Calculated properties

WInN3 [Pmc21, #26] was studied in RS-DDH, where its strong-absorption onset (α = 10 μm⁻¹) equals 2.301 eV, its reflectance at 589 nm equals 37.09 %, its optical constant n at 589 nm equals 4.092, its 589 nm extinction coefficient equals 0.300, its optical constant n at 193 nm equals 2.271 and its 193 nm extinction coefficient equals 1.756.
CoCl3 [C2/m, #12] was studied in rev-vdW-DF2, where its strong-absorption onset (α = 10 μm⁻¹) equals 1.355 eV, its reflectance at 589 nm equals 19.59 %, its optical constant n at 589 nm equals 2.361, its 589 nm extinction coefficient equals 0.670, its optical constant n at 193 nm equals 0.663 and its 193 nm extinction coefficient equals 0.233.